## a single Mo adatom on Co(0001) under 1.5% of biaxial tension
RPBE results
remark: functionals disagree on its spin
shortest distance to an Co atom at the transition state of the lowest-barrier hop: 2.20 angstrom
saddle-point height over the outermost atom of the clean surface, lowest-energy hopping path: 1.65 angstrom
net Bader charge at the saddle point of the lowest-energy hopping path: 0.34 e
unsigned Hirshfeld spin moment of the adatom in the transition state for the easiest hop: 1.16 μ_B